r2SCAN+rVV10 run on polar orthorhombic HfO₂ (space group 29) with cation-site Gd at 6.25% and compensating O vacancies on 1.56% of the O sublattice, epitaxially strained to the (001) plane of the polar phase at +1% biaxial strain, in its own lowest-energy orientation, single Hf₃₀Gd₂O₆₃ SQS finished: effective coordination number of Gd = 6.4, mean bond length of Gd = 2.295 Å, effective coordination number of Hf = 6.6, mean bond length of Hf = 2.132 Å, effective coordination number of O = 3.4, mean bond length of O = 2.137 Å